Task: estimate the r2SCAN result for tetragonal Mg3Rh2 (I4/mmm).
Answer: interband ε2 (3 eV) 9.0 and interband ε2 (5 eV) 5.0

Task: estimate the r2SCAN result for orthorhombic Pt4RhY (Cmmm).
Answer: width of hyperbolic range 0.00 eV and mean interband ε2 from 800 to 2500 nm 58